{"formula": "In3Al2GaS3Se3", "sg": "Cm", "xc": "optB88-vdW", "remark": "doubtful: it includes the strain energy of another functional's geometry", "formation energy [eV per atom]": -0.72}